PdBiSb (P4/nmm) by r2SCAN+rVV10 → plasma frequency 4.73 eV, rms Fermi velocity 8.20 ×10⁵ m/s, resistivity times mean free path 19.4 ×10⁻¹⁶ Ω m², lowest plasma frequency 4.10 eV, highest plasma frequency 5.01 eV, resistivity times mean free path along best axis 17.7 ×10⁻¹⁶ Ω m²
Ac2IF5 (Immm) by DFT (r2SCAN) → electrons per atom (filled shells, Ac 6d) 0.9, band centre from the valence band top (filled shells, Ac 6d) -4.08 eV, electrons per atom (filled shells, Ac 5f) 0.4, band centre from the valence band top (filled shells, Ac 5f) -3.62 eV, electrons per atom (filled shells, I 5p) 5.3, band centre from the valence band top (filled shells, I 5p) -0.69 eV
Ba2In4Ga3Sn (P-4m2) by DFT (r2SCAN) → interband ε2 (0.5 eV) 29, interband ε2 (0.75 eV) 28, interband ε2 (1 eV) 27, interband ε2 (1.25 eV) 31, interband ε2 (1.5 eV) 27, interband ε2 (2 eV) 25
Pd9Pt2Bi (P4/mmm) by DFT (r2SCAN) → mean Bader basin volume (Pd) 15.1 Å³, mean Bader basin volume (Pt) 17.2 Å³, mean Bader basin volume (Bi) 18.0 Å³